First-principles data

1. 4H-SiC, vanadium substituting for Si paired with a Si-on-C antisite, 4H polytype, charge 0, spin 1/2, on the quasi-cubic site of C and the quasi-cubic site of Si, about C1 symmetry, nucleus: C with 3 Si at 1.85 to 1.86 Å and 1 V at 1.97 Å, 1.97 Å from the atom with the most spin: HSE06 hybrid DFT isotropic HFCC for ¹³C -14.5 MHz, ¹³C anisotropic hyperfine parameter b (A∥ = a + 2b) 2.48 MHz, Voronoi atomic spin population ρ 0.003 electrons, site-projected net spin of s character (PAW sphere) -0.002 electrons, p-orbital spin population in the atom's PAW sphere -0.007 electrons